Calculated properties

When the etch step CHF3(g) → CF2 (on 1 C and 1 Si) + F (on 1 Si) + H (on 1 C) (CHF3 breaking its C-F bond) on adsorbate-free 4H-SiC(11-20) (1.07 nm² supercell) is calculated with r²SCAN+rVV10 (remark: other bonds change too), the Bader charge of the reacting Si at the TS is 3.02 e, the Bader charge of the reacting C at the TS is 1.55 e and the Bader charge of the reacting F at the TS is -0.79 e.
We ran r²SCAN+rVV10 on the reaction SiH2Cl2(g) → SiH2Cl* + Cl* (dissociative adsorption; SiH2Cl goes to the Ga adatom and Cl to the Ga rest atom) at an adatom and the nearest rest atom (bare Ga and bare Ga) on clean GaN(0001) surface with gallium adatoms in a (2×2) arrangement (1.05 nm² supercell) and found that its net Bader charge of the reacting Si atom at the saddle point is 2.57 e and its net Bader charge of the reacting Cl atom at the saddle point is -0.75 e.
We ran r²SCAN+rVV10 on the ligand transfer F* + CF3COOH → CF3COO* + HF, which hands CF3COO to a top Si atom (originally bonded to 3 O and 1 F) on α-cristobalite SiO2(101), θ(F) = 4.9 nm⁻² (1.63 nm² supercell) and found that its Bader charge of the reacting Si at the TS is 3.36 e, its Bader charge of the reacting F at the TS is -0.80 e and its Bader charge of the reacting H at the TS is 0.70 e.